DFT results

Task: estimate the GGA-PBEsol result for the step running along the [001] direction on the (110) facet of Ir (space group Fm$\bar{3}$m, #225) (no reconstruction, monolayer-high, from the (210) vicinal surface with 4.1 Å wide terraces).
Answer: E$_{step}$(unrelaxed) − E$_{step}$(relaxed) per step period 26 meV, total coordination deficit per step period relative to the terraces (r$_{cut}$ = 3.25 Å) 1, period along the step edge 3.84 Å and step height h 1.36 Å